Simulation summary

Task: estimate the scalar-relativistic r2SCAN result for an isolated pair of neutral Br and Sb atoms (lowest electronic state found, positive if the Sb end is positive).
Answer: dipole moment (0.3 Å apart) -3.54 D, dipole moment (0.35 Å apart) -3.08 D, dipole moment (0.4 Å apart) 0.17 D, dipole moment (0.45 Å apart) -3.19 D, dipole moment (0.5 Å apart) -1.35 D and dipole moment (0.6 Å apart) -1.78 D

Task: estimate the r2SCAN+rVV10 result for AlMe2(OiPr) adsorbed on bare Ni(111) (coverage 1.20 per nm², reacted: split into AlC4H10O (on Ni) and CH3 (on Ni), 1 Al-C bond opened) (remark: this method missed its lab check; counts from the monomer, though the vapour can be largely dimers; other products may be lower).
Answer: reactive adsorption energy from the gas (negative if exothermic) -2.55 eV

Task: estimate the GGA-PBEsol result for alumina (space group R3̄c, #167) (corundum-type structure, in biaxial tension in (11-20), equal strains in the plane, free along its normal) (remark: not checked against measurements; in r2SCAN an instability sets in before the peak).
Answer: ideal biaxial strength (first peak of the true stress) 31.7 GPa and engineering biaxial strain at the peak stress 12 %

Task: estimate the r2SCAN+rVV10 result for a surface Ir atom (bonded to 9 Ir, and to Cl of the adsorbate; level with the adsorbate-free surface's top heavy atom; one of 3 alike) beside reacted SiMe3Cl (split into C3H9Si (on Ir) and Cl (on Ir)) on uncovered (111) face of iridium (coverage 0.98 per nm²) (remark: other products may be lower).
Answer: shortest bond length Ir-Ir 2.63 Å, longest bond length Ir-Ir 2.80 Å and bond length Ir-Cl (to the adsorbate) 2.49 Å

Q: What does r2SCAN+rVV10//rev-vdW-DF2 give for CH₃CH(CH₂)CH₃ ligand dissociation on Al/Ni-terminated NiAl(110) (Al(CH₃CH(CH₂)CH₃)F* → AlF* + CH₃CH(CH₂)CH₃*) (remark: the same calculation in rev-vdW-DF2 missed its lab check)?
A: The activation barrier from the adsorbed reactant is 0.79 eV.

Task: estimate the r2SCAN + SOC result for ε-SnCu₃ (space group Pmmn, #59) (with the a axis shorter than b) (remark: not checked against measurements).
Answer: squared Drude plasma energy (along a) 58.9 eV², squared Drude plasma energy (along b) 55.2 eV² and squared Drude plasma energy (along c) 52.3 eV²

Task: estimate the harmonic transition-state theory on r2SCAN+rVV10//rev-vdW-DF2 result for *CH₂CHCH → *CHCHCH + *H on the Co/Si-terminated CoSi₂(110) facet (remark: the same calculation in rev-vdW-DF2 missed its lab check on barriers).
Answer: log10 of the forward rate constant in s⁻¹ (200 °C) 5.4, log10 of the forward rate constant in s⁻¹ (300 °C) 6.8, log10 of the forward rate constant in s⁻¹ (400 °C) 7.8 and log10 of the backward rate constant in s⁻¹ (300 °C, per site at unit coverages) 1.5

Q: What does RPBE//rev-vdW-DF2 give for the reaction Rh(acac)3* → Rh(acac)2* + acac* on Rh(111) precovered with 2.5 CH3 per nm² (1.57 nm² cell, acac: acetylacetonate) (remark: the layer rearranges into a higher form than its reference, and a lower one may exist; the search may have missed a lower arrangement of the layer; any barrier to entering the layer is left out; DFT didn't follow the whole path; the saddle is mainly another motion than the bond's breaking)?
A: The energy of the transition state relative to the gas-phase reactant is 2.84 eV.

Task: estimate the optB88-vdW//rev-vdW-DF2 result for the reaction Ti(N(CH3)2)Cp(NH)* → Ti(N(CH3)2)CpN* + H* on N/Ti-terminated TiN(100) (remark: this method puts whole depositions too far uphill).
Answer: reaction energy (each species adsorbed separately) 0.86 eV

Q: What does harmonic transition-state theory on r2SCAN+rVV10//rev-vdW-DF2 give for H* + MoBr₂* → HBr* + MoBr* on Si-terminated Mo₃Si(110) (remark: the same calculation in rev-vdW-DF2 missed its lab check on barriers)?
A: The log10 of the forward rate constant in s⁻¹ (200 °C, per site at unit coverages) is -0.3, the log10 of the forward rate constant in s⁻¹ (300 °C, per site at unit coverages) is 2.1, the log10 of the forward rate constant in s⁻¹ (400 °C, per site at unit coverages) is 3.8 and the log10 of the backward rate constant in s⁻¹ (300 °C, per site at unit coverages) is 12.6.

Task: estimate the LAK on r2SCAN geometries result for an O atom (neighbours Ga at 1.88 Å (which has 4 O), Ga at 1.91 Å (4 O), In at 2.13 Å (4 O); 3.24 Å from the defect) at an O vacancy (charge +1; the missing O was bonded to 3 In and 1 Ga; nearest metals In at 1.6 Å, Ga at 2.0 Å, In at 2.5 Å, In at 2.7 Å and Zn at 3.3 Å) in a-InGaZnO (In:Ga:Zn = 3:2:1) (remark: not checked against measurements; a learned potential made the glass; it may ionize in a larger cell; this form is never the stable one in HSE06).
Answer: isotropic ¹⁷O hyperfine coupling -53.6 MHz, principal ¹⁷O hyperfine value (smallest in size) -50.0 MHz, principal ¹⁷O hyperfine value (middle in size) -50.4 MHz and principal ¹⁷O hyperfine value (largest in size) -60.5 MHz

Q: What does transition-state theory on HSE06-D3(BJ)//r2SCAN+rVV10 give for the reaction O-H* + Hf(NMe2)4 → O-Hf(NMe2)3* + HNMe2 (Hf(NMe2)4 = tetrakis(dimethylamido)hafnium) at a full inhibitor layer of butyl(dimethylamino)dimethylsilane (bound by SiMe2(nBu)(NMe2) + H* → SiC6H15* + C2H7N; 2.1 per nm²) on amorphous SiO2 with 4.1 OH per nm² (1.45 nm² cell, gas at 10 Pa) (remark: not checked against measurements; from a constrained structure, not a true saddle; one patch of a glass that a learned potential made; the slab has a lower form; the true top may be higher; with estimated vibrations)?
A: The Arrhenius activation energy of the reaction from the adsorbed state (250 °C) is 1.17 eV, the log10 of the rate constant of the reaction from the adsorbed state in s⁻¹ (250 °C) is -1.4, the log10 of the reverse rate constant in s⁻¹ (250 °C) is 1.4 and the log10 of the reaction probability per collision (250 °C) is -12.8.

Q: What does optB88-vdW//rev-vdW-DF2 give for the CH₂NH₂/Ru(101̄5) adsorption system (remark: the same calculation in rev-vdW-DF2 missed its lab check)?
A: The formation energy (against CH4(g), NH3(g) and H2(g)) is -0.29 eV.

Q: What does r2SCAN+rVV10 with HSE06 band edges give for Cr in an interstitial position in zinc-blende indium arsenide (space group F4̄3m, #216) (remark: a lower state may be missing; a charge may not be stable; a further charge may be stable; this method missed its lab check)?
A: The highest stable charge is 2 e.

Task: estimate the HSE06 on r2SCAN+rVV10 geometries result for wurtzite AlN with 8.33% La on the cation sublattice (stress-free, one quasi-random Al44La4N48 cell, uniform polarization reversal through the layered hexagonal structure).
Answer: calculated band gap (at the transition state) 3.6 eV

Q: What does rev-vdW-DF2//r2SCAN+rVV10 give for the reaction [C4H9S]* + Hf(NEtMe)4 → NEtMe* + [C4H9S]Hf(NEtMe)3 (Hf(NEtMe)4 = tetrakis(ethylmethylamido)hafnium) at a full inhibitor layer of butanethiol (bound by BuSH + OH* → C4H9S* + H2O; 3.3 per nm²) on OH-terminated amorphous HfO₂ (6.7 OH nm⁻²) (1.19 nm² cell) (remark: not checked against measurements; one patch of a glass that a learned potential made)?
A: The reaction energy (from the separated reactants to the adsorbed products) is -0.32 eV and the reaction energy (from the separated reactants to the separated products) is 0.15 eV.

Q: What does LAK on r2SCAN geometries give for an O atom (neighbours Zn at 1.98 Å (which has 4 O), Zn at 2.04 Å (4 O), In at 2.16 Å (4 O), In at 2.17 Å (5 O); 3.47 Å from the defect) at an O vacancy holding one H (charge -1; as H on metal; the missing O was bonded to 1 In, 1 Ga and 1 Zn; nearest metals Ga at 1.7 Å, Zn at 1.9 Å, Zn at 2.9 Å, In at 3.2 Å and In at 3.6 Å) in low-density a-InGaZnO₄ model with ρ = 5.24 g·cm⁻³ (remark: such values missed their lab check; a learned potential made the glass; it may ionize in a larger cell; metals trap two of the electrons, and in HSE06 such forms are almost never as stable as charge +1)?
A: The quadrupole coupling C_Q of ¹⁷O is 2.50 MHz and the field-gradient asymmetry η is 0.66.

Q: What does PBEsol + Boltzmann transport give for Si-terminated fluorite NiSi2(111) with a flat, clean surface (cut with its top layer 0.78 Å above the next (Ni) layer, 151 Å² surface cell) (remark: the same calculation in r2SCAN missed its lab check on pure metals)?
A: The diffuseness 1 - p of electron scattering (share of drift momentum lost, 0 if specular) is 0.498, the added resistivity times thickness per surface of a thick film is 14.10 μΩ cm nm, the diffuseness 1 - p of electron scattering (share of drift momentum lost, 0 if specular) (before relaxation) is 0.501 and the added resistivity times thickness per surface of a thick film (if it were fully diffuse) is 28.32 μΩ cm nm.

Q: What does one-shot HSE06 on r2SCAN+rVV10 orbitals and geometries give for a Pca2_1 ZrO₂ (001) slab in vacuum (3 cation layers) (polar axis c, with 1 × (F⁻ added on the positive face and O replaced by F on the negative face) per 27 Å² cell) (remark: this method missed its lab check; the k-mesh can miss a band edge)?
A: The ionisation energy (from the bulk band edge, polarization's positive face) is 7.49 eV and the ionisation energy (from the bulk band edge, polarization's negative face) is 8.86 eV.

Q: What does a collision-limit estimate on ωB97M(2)//PBE0-D3(BJ) give for the gas-phase reaction GeCl3(hfac) → GeCl3 + hfac (hfac: hexafluoroacetylacetonato) (remark: not checked against measurements)?
A: The log10 of an upper bound on the high-pressure rate constant in s⁻¹ (200 °C) is -12.5, the log10 of an upper bound on the high-pressure rate constant in s⁻¹ (300 °C) is -6.7 and the log10 of an upper bound on the high-pressure rate constant in s⁻¹ (400 °C) is -2.6.

Task: estimate the transition-state theory on r2SCAN+rVV10 result for a single He atom on freestanding 1L h-BN with one V_B defect (remark: not checked against measurements; rough, by a factor of ten or more; no tunnelling).
Answer: log10 of the rate of crossing the barrier through the sheet in s⁻¹ (per opening, from the gas at 1 bar, 25 °C) -24.8, log10 of the prefactor for crossing the barrier through the sheet in s⁻¹ (per opening, from the gas at 1 bar, 25 °C) 6.0, log10 of the rate of crossing the barrier through the sheet in s⁻¹ (per opening, from the gas at 1 bar, 400 °C) -7.2 and log10 of the prefactor for crossing the barrier through the sheet in s⁻¹ (per opening, from the gas at 1 bar, 400 °C) 6.4

Q: What does r2SCAN+rVV10 give for the reaction Si-O + HF → Si-F + H-O of one molecule with one Si-O bond in fluorosilicate glass (SiOF) with 7 atomic percent fluorine (model composition Si₃₆F₈O₆₈) (at one 1.62 Å bond picked as typical, with the attacked Si bonded to 4 O, and the leaving O to 2 Si at an angle of 142° to the bond, at the transition state) (remark: the glass is a bond-switching model)?
A: The imaginary wavenumber with the rest of the glass held still is 537 cm-1, the distance from the attacked Si to the leaving O is 1.78 Å, the distance from the attacked Si to the molecule's F is 1.91 Å, the distance from the molecule's F to the transferred H is 1.23 Å and the distance from the leaving O to the transferred H is 1.15 Å.

Task: estimate the GGA-PBEsol result for oxygen-deficient, strontium-doped ZrO₂ in the polar Pca21 structure (compensating vacancies on 3.12% of O sites, dopants on 6.25% of cation sites and filling adjacent cation layers one by one along the c axis) (stress-free, Zr30Sr2O62 cell, uniform polarization reversal with the polar and spacer layers swapping roles) (remark: not checked against measurements).
Answer: switching barrier 67.1 meV per formula unit, energy of the reversed state relative to the start, with the dopants left in place 52.1 meV per formula unit and spontaneous polarization (half the charge switched along c) 45.3 μC/cm²

Q: What does HSE06-D3(BJ)//r2SCAN+rVV10 give for the reaction CH3* + H* → CH4(g) (recombinative desorption) at two neighbouring top atoms (Ga-CH3 and Ga-H) on −1.5% in-plane-strained GaN(0001) surface covered with H apart from the reacting site (H on three top atoms in four, 1.02 nm² cell) (remark: r2SCAN+rVV10 missed its lab check on barriers)?
A: The activation barrier is 2.63 eV and the reverse barrier (from the adsorbed products) is 0.48 eV.